DFT results

When substitutional Ge at the Rh site of the Σ5 (310)[001] symmetric tilt grain boundary in CsCl-type RhAl (Γ = 1/0.84 atoms/nm²) is calculated with r2SCAN (remark: not checked against measurements), the impurity segregation energy at the most favourable site with respect to a substitutional lattice site in bulk RhAl (negative = exothermic) is -2.24 eV. When Ti_Rh at the RhAl(110)/α-quartz SiO₂(0001) coincidence interface with O-terminated SiO₂ (solute replacing the most compressed Rh atom, one per 1.25 nm², 10:6 surface-cell coincidence, 0° rotation, strain on SiO₂ 0.9% and -1.1%) is calculated with r2SCAN (remark: not checked against measurements; an idealized interface, with no sites tried inside the SiO2; the partner has distorted), the segregation energy relative to a substitutional site in bulk RhAl (negative = favorable segregation) is -1.22 eV.